Calculated properties

When Mo<sub>3</sub>W<sub>5</sub>N<sub>8</sub> (space group C2/m) is calculated with r2SCAN (remark: doubtful: it includes the strain energy of another functional's geometry), the energy difference ΔE with respect to the Cm ordered configuration is 16.05 meV/atom.

When TaNb3P4 (space group P1) (P1 order with 50% unlike pairs) is calculated with WC (remark: doubtful: it includes the strain energy of another functional's geometry), the energy difference ΔE with respect to the Cm ordered configuration is 0.061 meV/atom.

We ran WC on CrMoN<sub>2</sub> (space group P-3m1) (ordered, space group P-3m1, 62% unlike pairs) (remark: doubtful: it includes the strain energy of another functional's geometry) and found that its energy difference ΔE with respect to the Cm ordered configuration is 1.001 meV/atom.

We ran PBEsol on Ge2Sb2Te5 (space group P-1) (P-1 order with 50% unlike pairs) and found that its energy difference ΔE with respect to the Cm ordered configuration is -5.567 meV/atom.

When Ge2BiSbTe5 (space group P1) (P1 order with 67% unlike pairs) is calculated with PBE, the energy difference ΔE with respect to the Cm ordered configuration is 0.469 meV/atom.

We ran Stillinger-Weber (force field) on Zn<sub>4</sub>S<sub>2</sub>SeTe (space group P1) (ordered, space group P1, 50% unlike pairs) and found that its energy difference ΔE with respect to the Cm ordered configuration is 5.992 meV/atom.

We ran PBE+D4 on In<sub>2</sub>SbAs (space group P1) and found that its energy difference ΔE with respect to the Cm ordered configuration is 1.328 meV/atom.

We ran r2SCAN on Sc2Nb2AuAg (space group P1) (P1 order) (remark: doubtful: it includes the strain energy of another functional's geometry) and found that its energy difference ΔE with respect to the Cm ordered configuration is -4.101 meV/atom.

We ran PET-OMat-S (machine-learned potential) on Hg<sub>2</sub>SSe (space group P3m1) and found that its energy difference ΔE with respect to the Cm ordered configuration is 1.761 meV/atom.

When ZnCd<sub>3</sub>S<sub>3</sub>Se (space group P1) (ordered, space group P1, 46% unlike pairs) is calculated with LDA (remark: doubtful: it includes the strain energy of another functional's geometry), the energy difference ΔE with respect to the Cm ordered configuration is -1.139 meV/atom.

We ran WC on Y<sub>2</sub>HfTiO<sub>7</sub> (space group C2/m) (ordered, space group C2/m, 0% unlike pairs) and found that its energy difference ΔE with respect to the Cm ordered configuration is 9.984 meV/atom.

When TaVMoO<sub>8</sub> (space group P1) (ordered, space group P1, 80% unlike pairs) is calculated with PBE0 (remark: doubtful: it includes the strain energy of another functional's geometry), the energy difference ΔE with respect to the Cm ordered configuration is 0.133 meV/atom.